{"compound": "splitting of surface-bound CH3CH2I into surface-bound C2H5 and I on the rhodium (111) surface already carrying 1.9 ethylcyclopentadienyl ligands per square nanometer", "system": "supercell area of 1.57 nm²", "method": "optB88-vdW//rev-vdW-DF2", "remark": "not checked against measurements", "reaction energy relative to isolated adsorbed species, without coadsorbate interactions [eV]": -1.23}
{"compound": "otherwise H-saturated Ge(001)(2×1)", "system": "reaction B2H6(g) → BH3* + BH3(g) (dissociative adsorption; one BH3 stays on the B atom) at the two atoms of one dimer (bare Ge and bare B), 2.56 nm² supercell", "method": "HSE06-D3(BJ)//r²SCAN+rVV10", "remark": "not checked against measurements", "energy of reaction between isolated reactants and isolated products [eV]": 0.03}
{"compound": "reaction AlH2(EtCp)* → AlH2* + (EtCp)* on Al/Ru-terminated RuAl(110)", "method": "rev-vdW-DF2", "remark": "this method puts whole depositions too far uphill; an adsorbate's ring lies on the surface, and has nearly left its metal", "reaction energy relative to isolated adsorbed species, without coadsorbate interactions [eV]": 0.09}
{"compound": "CH3CH(CH3)NCHCH3* → CH3CH(CH3)NCCH3* + H* on Al/Cu-terminated θ-CuAl2(101)", "method": "optB88-vdW//rev-vdW-DF2", "remark": "not checked against measurements", "reaction energy relative to isolated adsorbed species, without coadsorbate interactions [eV]": 0.10}
{"compound": "otherwise uncovered (110) surface of InP", "system": "reaction Ga(C2H5)2* → GaC2H5* + H* + C2H4(g) (β-hydride elimination; the group's β H atom goes to a surface In atom that is bonded to its site) at two bonded surface atoms (In-H and P-Ga(C2H5)2), 1.47 nm² supercell", "method": "RPBE//r²SCAN+rVV10", "remark": "not checked against measurements", "reaction energy including product desorption [eV]": 1.25, "reaction energy ΔE before by-product desorption, products adsorbed [eV]": 1.54, "ΔE_des of the gaseous product [eV]": -0.29}
{"compound": "amorphous GeO2 network", "system": "reaction Ge-O + CH3OH → Ge-OCH3 + H-O of one molecule with one Ge-O bond, a single typical 1.74 Å bond between the attacked Ge (bound to 4 O) and the leaving O (bound to 2 Ge, bond angle 126°)", "method": "r²SCAN+rVV10", "remark": "this method missed its lab check on reaction energies; a learned potential made the glass", "energy of the product minus that of the free molecule plus the empty glass [eV]": 0.32}
{"compound": "SiH4* → SiH3* + H* step on Si-terminated NiSi2(111) at a CH2CHCH2 precoverage of 5.2 nm⁻²", "system": "supercell area of 1.15 nm²", "method": "rev-vdW-DF2", "remark": "not checked against measurements; the surface itself rearranges; the layer has a lower arrangement that the search missed; the search may have missed a lower arrangement of the layer", "reaction energy relative to isolated adsorbed species, without coadsorbate interactions [eV]": -0.52}
{"compound": "a-SiO2 slab carrying 1.4 free OH per nm² of surface", "system": "etch step (*O)3Si(OH) + HF(g) + NH3(g) → (*O)3SiF + H2O(g) + NH3(g) (HF replacing OH, with NH3 as the proton's relay), Si site with initial Si-O bond lengths of 1.62, 1.64, 1.64 and 1.66 Å, cleavage of the 1.62 Å bond, 1.45 nm² surface cell", "method": "r²SCAN+rVV10", "remark": "not checked against measurements; one patch of a glass that a learned potential made; one site of one small amorphous model; other bonds change too; the surface is metastable, as it has a lower form", "E(separated products) − E(separated reactants) [eV]": -0.42}